Calculated properties

Formula & Symmetry & Method & Result \\
\hline
Cu3 Hf2 Ni2 & C2/m & r2SCAN & volume per atom 14.0 Å^3/atom \\
PbCoF4 & I41/a & r2SCAN+U & m$_{h}$* (ab plane) 2.4 mₑ; m$_{h}$* (∥ c) 8.6 mₑ \\
Al1 Co2 Ge1 & P4/mmm & r2SCAN & on-site magnetic moment m_Co 0.81 μB; on-site magnetic moment m_Al -0.03 μB \\
Ag1 Ga1 O7 P2 & P2$_{1}$/c & r2SCAN & average atomic basin volume of silver from Bader analysis 21.2 Å^3; average atomic basin volume of gallium from Bader analysis 6.7 Å^3; average atomic basin volume of phosphorus from Bader analysis 2.8 Å^3; average atomic basin volume of oxygen from Bader analysis 14.1 Å^3 \\
Al3 Ge1 La2 & Pmm2 & r2SCAN & ratio of absorption cross-section to particle volume for a small sphere suspended in water at wavelengths of 400 to 700 nm 15 μm²/μm³; ratio of absorption cross-section to particle volume for a small sphere suspended in water at wavelengths of 700 to 1350 nm 4.0 μm²/μm³ \\
Mn2Fe2Co2GaAl & P-4m2 & r2SCAN & iron electric field gradient (V$_{zz}$) -0.90 ×10²¹ V/m²; asymmetry parameter of the electric field gradient at Fe 0.96; cobalt electric field gradient (V$_{zz}$) -0.25 ×10²¹ V/m²; asymmetry parameter of the electric field gradient at Co 0.84; absolute value of eQV_zz/h at the cobalt nucleus 2.53 MHz; highest zero-field quadrupole resonance frequency of the Co nuclei 0.501 MHz \\
PaGeO4Br & C2/m & r2SCAN & average atomic basin volume of protactinium from Bader analysis 15.8 Å^3; average atomic basin volume of germanium from Bader analysis 7.9 Å^3; average atomic basin volume of oxygen from Bader analysis 14.9 Å^3; average atomic basin volume of bromine from Bader analysis 32.3 Å^3 \\
Co3 Fe1 Pt4 & Pmma & r2SCAN & ω$_{p}$ 5.30 eV; rms band velocity at the Fermi level 5.68 ×10⁵ m/s; product of electrical resistivity ρ and carrier mean free path λ 12.1 ×10⁻¹⁶ Ω m²; lowest Drude plasma frequency 5.11 eV; highest plasma frequency ω$_{p}$ in any direction 5.58 eV; electrical resistivity times electron mean free path (ρ·λ) for transport along the best axis 10.3 ×10⁻¹⁶ Ω m² \\
Fe1 Rh1 Ru1 Si1 & F$\bar{4}$3m & r2SCAN & ω$_{p}$ 4.24 eV; rms band velocity at the Fermi level 4.03 ×10⁵ m/s; product of electrical resistivity ρ and carrier mean free path λ 16.4 ×10⁻¹⁶ Ω m²; spin polarization P of the electric current 76 % \\
Cu1 Ir1 Rh3 & P$\bar{1}$ & r2SCAN & copper electric field gradient (V$_{zz}$) -0.64 ×10²¹ V/m²; asymmetry parameter of the electric field gradient at Cu 0.24; absolute value of eQV_zz/h at the copper nucleus 3.40 MHz; highest zero-field quadrupole resonance frequency of the Cu nuclei 1.72 MHz \\
Au1 F6 Pd2 & C2/m & r2SCAN+rVV10 & average QTAIM charge of Pd 1.17 e; average QTAIM charge of Au 1.18 e; average QTAIM charge of F -0.59 e \\
Cd1 Cl6 Mn1 Pb1 & P$\bar{3}$1c & r2SCAN+U+rVV10 & electron effective mass m* 1.10 mₑ \\
Cs1 F6 Rb1 Zr1 & P$\bar{3}$1c & r2SCAN & electron effective mass m* 0.72 mₑ \\
RbAuSe & Pmma & r2SCAN+rVV10 & average QTAIM charge of Rb 0.81 e; average QTAIM charge of Au -0.15 e; average QTAIM charge of Se -0.65 e \\
La4 Sn1 Zn3 & R$\bar{3}$m & r2SCAN & average atomic basin volume of lanthanum from Bader analysis 25.7 Å^3; average atomic basin volume of zinc from Bader analysis 27.2 Å^3; average atomic basin volume of tin from Bader analysis 38.2 Å^3 \\
Ga1 Ho1 Pt1 & Pnma & r2SCAN & bulk modulus K 127 GPa \\
La1 Pt2 Zn3 & C2/m & r2SCAN & spectral width of the hyperbolic regime 0.00 eV; interband ε$_{2}$ averaged over 800–2500 nm 45 \\
Co1 Pd2 Sc5 & Pbam & r2SCAN & per-atom electron population of the occupied Sc(3d) states 1.9; centre of gravity of the occupied Sc 3d states with respect to the Fermi energy -1.74 eV; per-atom electron population of the occupied Co(3d) states 7.9; centre of gravity of the occupied Co 3d states with respect to the Fermi energy -2.04 eV; per-atom electron population of the occupied Pd(4d) states 9.3; centre of gravity of the occupied Pd 4d states with respect to the Fermi energy -3.71 eV \\
K2VO(P2O7) & P4bm & r2SCAN+U & absolute value of eQV_zz/h at the vanadium nucleus 11.3 MHz; highest zero-field quadrupole resonance frequency of the V nuclei 2.42 MHz; phosphorus electric field gradient (V$_{zz}$) 5.79 ×10²¹ V/m²; asymmetry parameter of the electric field gradient at P 0.62 \\
Ca2 Sb2 Yb1 & P$\bar{3}$m1 & r2SCAN+rVV10 & per-atom electron population of the occupied Yb(5d) states 1.6; per-atom electron population of the occupied Yb(4f) states 13.9; centre of gravity of the occupied Yb 4f states with respect to the top of the valence band -0.17 eV; per-atom electron population of the occupied Sb(5s) states 1.6; centre of gravity of the occupied Sb 5s states with respect to the top of the valence band -9.50 eV; per-atom electron population of the occupied Sb(5p) states 4.6 \\
K2LaPaTe4 & P2/m & r2SCAN+rVV10 & magnitude of m$_{s}$(Pa) with SOC 1.37 μB \\
Cs2NbBrCl6 & P-1 & r2SCAN+rVV10 & electron effective mass m* 4.60 mₑ \\
Pd8 Ta1 V2 & C2/m & r2SCAN & magnitude of m$_{s}$(V) with SOC 1.77 μB \\
C8H13NO5S & Cmc21 & r2SCAN+rVV10 & m$_{h}$* (∥ c) 1.8 mₑ; hole effective mass along b 2.6 mₑ \\